At the rev-vdW-DF2 level, the reaction Hf(N(CH3)2)2* → Hf(N(CH3)2)* + N(CH3)2* on Si-terminated HfSi(210) (axes b < c < a) (remark: this method missed its lab check; the saddle has no imaginary mode on a rigid slab) shows an E_a from the adsorbed reactant of 1.49 eV. According to r²SCAN+rVV10, the reaction PH3(g) → PH2* + H* (dissociative adsorption) at two neighbouring rebonded atoms at a step's foot (bare Si and bare Si) on adsorbate-free Si(001)-2×1 with SB steps in the rebonded configuration (4.73 nm² surface cell) (remark: a structure isn't fully relaxed; other bonds change too; the steps were kept buckled, though a level form with spins is lower in some methods) has a ΔZPE of reaction (separated reactants → product) of 0.07 eV. According to rev-vdW-DF2//r²SCAN+rVV10, the reaction [C5H9O2]* + MoCl5 → Cl* + [C5H9O2]MoCl4 at a full inhibitor layer of pivalic acid (bound by tBuCOOH + OH* → C5H9O2* + H2O; 2.8 per nm²) on amorphous SiO2 with 4.1 OH/nm² (1.45 nm² supercell) (remark: not checked against measurements; one patch of a glass that a learned potential made; the slab has a lower form) has a reaction energy with the products still adsorbed, referenced to the separated reactants of -0.74 eV and a ΔE_r for non-interacting reactants going to non-interacting products of -0.19 eV. According to r²SCAN+rVV10, Se-substitutional Ti in freestanding ML 2H-WSe2 (remark: such values missed their lab check) has a (1+/0) defect level above the top of the valence band of 0.05 eV, a (1+/0) defect level below the bottom of the conduction band of 1.66 eV, a (+1/0) charge transition level relative to the vacuum level of -5.30 eV, a (0/1-) defect level above the top of the valence band of 1.87 eV, a (0/1-) defect level below the bottom of the conduction band of -0.17 eV and a (0/-1) charge transition level relative to the vacuum level of -3.47 eV.